Calculations on a CdTe(021) slab (Pnma, #62) with r²SCAN+rVV10 yield a specific surface energy of 0.32 J/m2. With r2SCAN, we obtain for the (110) surface of Cu3VO4 (I-42m) (remark: perhaps lowered by a distortion) a specific surface energy of 0.46 J/m2. With r2SCAN, we obtain for a MgBe2H6(20-1) slab (C2/c, #15) a specific surface energy of 0.40 J/m2. Calculations on an In7V4Se14(0001) slab (P3, #143) with r2SCAN yield a specific surface energy of 0.04 J/m2. With r2SCAN, we obtain for the (11-26) surface of Al4TiO8 (R-3m) (remark: perhaps lowered by a distortion) a specific surface energy of 0.89 J/m2. With PBEsol, we obtain for a TiNb4Te2Se6(0001) slab (P63/mmc, #194) (differently terminated) a specific surface energy of 0.78 J/m2. Calculations on a Ru2OBr2Cl4(010) slab (Cm, #8) with r²SCAN+rVV10 yield a specific surface energy of 0.87 J/m2. With r2SCAN, we obtain for a Ca2TiO4(011) slab (Pbam, #55) a specific surface energy of 1.07 J/m2.